DFT results

francium cesium bromide (FrCs3Br4) in Cmmm by TM (remark: doubtful) => directionally averaged hole effective mass (harmonic mean) 1.628 m_e
barium nickel zinc bromide (BaNiZnBr6) in P312 by TASK (remark: doubtful) => directionally averaged hole effective mass (harmonic mean) 3.203 m_e
LuInP2O8 in I-4m2 by vdW-DF (remark: doubtful) => directionally averaged hole effective mass (harmonic mean) 2.867 m_e
BeZnGe2N4 in I-4 by optPBE-vdW => directionally averaged hole effective mass (harmonic mean) 0.496 m_e
scandium aluminate (ScAlO3) in Pmn2_1 by GGA-PBEsol (remark: doubtful) => directionally averaged hole effective mass (harmonic mean) 2.433 m_e
ZnLa2SiO6 in R-3 by EV93 (remark: doubtful) => directionally averaged hole effective mass (harmonic mean) 1.419 m_e
Sc2SiGeTe6 in R3 by rVV10 => directionally averaged hole effective mass (harmonic mean) 0.346 m_e, polycrystalline shear modulus in the Voigt-Reuss-Hill approximation 16.47 GPa, Hill Young's modulus EH 41.28 GPa, single-crystal elastic constant C11 72.45 GPa, single-crystal elastic constant C12 18.47 GPa
Tl2Cu6SeS3 in Cm by GGA-PBEsol (remark: doubtful: the gap is so narrow that the bands may be inverted) => directionally averaged hole effective mass (harmonic mean) 0.453 m_e
SrCaLi2HfSe5 in Cm by rev-vdW-DF2 => directionally averaged hole effective mass (harmonic mean) 0.435 m_e, formation energy referenced to the C2/m phases of Sr2Li2HfSe5 and Ca2Li2HfSe5 0.069 meV atom⁻¹
Cs3La3S3Te2Se in Cm by r2SCAN+SOC => directionally averaged hole effective mass (harmonic mean) 0.749 m_e
K2HfF4Br2 in C2/m by r2SCAN+SOC (remark: doubtful) => directionally averaged hole effective mass (harmonic mean) 9.280 m_e
Rb2HfFBr5 in I4mm by r2SCAN+D3(BJ) (remark: doubtful) => directionally averaged hole effective mass (harmonic mean) 0.963 m_e
Ba3Ca3BiSb2H3 in R32 by AM05 => directionally averaged hole effective mass (harmonic mean) 0.790 m_e, formation energy referenced to the P-6m2 phases of BaCaBiH and BaCaSbH 0.496 meV atom⁻¹
Ba2CaZn3O3S3 in R3 by r²SCAN => directionally averaged hole effective mass (harmonic mean) 0.534 m_e, maximum zone-centre vibrational frequency of the computational cell 544.9 1/cm, formation energy referenced to the P3m1 phases of BaZnOS and CaZnOS -4.833 meV atom⁻¹
InGaB3N5 in Cm by GGA-PBEsol => directionally averaged hole effective mass (harmonic mean) 0.869 m_e
zinc hafnium oxide (Zn2HfO4) in Fd-3m by r2SCAN+rVV10 (remark: doubtful) => directionally averaged hole effective mass (harmonic mean) 1.670 m_e
tantalum rhodium germanide (TaRhGe) in F-43m by DFT-LDA (remark: doubtful) => directionally averaged hole effective mass (harmonic mean) 0.475 m_e
GaIn3BAs5 in Cm by r²SCAN (remark: doubtful: the gap is so narrow that the bands may be inverted) => directionally averaged hole effective mass (harmonic mean) 0.047 m_e
beryllium cadmium zinc selenide (Be2CdZn3Se6) in P3m1 by TASK => directionally averaged hole effective mass (harmonic mean) 0.637 m_e
calcium indium chloride (CaIn2Cl4) in C2/m by r2SCAN+rVV10 (remark: doubtful) => directionally averaged hole effective mass (harmonic mean) 1.806 m_e
Na2Li2SSe in P4mm by GGA-PBEsol (remark: doubtful) => directionally averaged hole effective mass (harmonic mean) 0.652 m_e
SrCaRuH6 in F-43m by GGA-PBEsol (remark: doubtful) => directionally averaged hole effective mass (harmonic mean) 8.789 m_e
NaRbTeSe in P3m1 by r²SCAN => directionally averaged hole effective mass (harmonic mean) 1.117 m_e
ordered PbSe1.5S0.5 in Pm by GGA-PBEsol => directionally averaged hole effective mass (harmonic mean) 0.296 m_e, maximum zone-centre vibrational frequency of the computational cell 354.8 1/cm
Sr2YAgS4 in P2/m by r²SCAN => directionally averaged hole effective mass (harmonic mean) 0.626 m_e
Pb2AlNbO6 in P4/mmm by GGA-PBEsol => directionally averaged hole effective mass (harmonic mean) 0.440 m_e, polycrystalline shear modulus in the Voigt-Reuss-Hill approximation 105.2 GPa, Hill Young's modulus EH 265.4 GPa, single-crystal elastic constant C11 341.4 GPa, single-crystal elastic constant C12 112.4 GPa
Mo3Te2SSe3 in Cm by DFT-LDA => directionally averaged hole effective mass (harmonic mean) 1.023 m_e, formation energy referenced to the Cm phases of MoSSe and MoTeSe -3.182 meV atom⁻¹
GaB4AsP3Sb in P1 by GGA-PBEsol => directionally averaged hole effective mass (harmonic mean) 0.316 m_e, polycrystalline shear modulus in the Voigt-Reuss-Hill approximation 106.6 GPa, Hill Young's modulus EH 250.8 GPa, maximum zone-centre vibrational frequency of the computational cell 736.0 1/cm, formation energy referenced to the I-4 phases of GaB4P4Sb and GaB4As4Sb 1.719 meV atom⁻¹, Poisson's ratio (Hill) 0.177
sodium tantalum niobium oxide (Na2TaNb5O16) in P1 by GGA-PBEsol (remark: doubtful: the cell isn't fully relaxed) => directionally averaged hole effective mass (harmonic mean) 3.081 m_e, polycrystalline shear modulus in the Voigt-Reuss-Hill approximation 54.25 GPa, Hill Young's modulus EH 139.3 GPa, Poisson's ratio (Hill) 0.284, polycrystalline longitudinal sound velocity 5.773 km/s
NaLiSeO4 in I-4 by GGA-PBEsol (remark: doubtful) => directionally averaged hole effective mass (harmonic mean) 8.164 m_e
Li2CdSiSe3Te in Cm by WC => directionally averaged hole effective mass (harmonic mean) 0.910 m_e
SrSiNb2O8 in C2/m by DFT-LDA => directionally averaged hole effective mass (harmonic mean) 1.558 m_e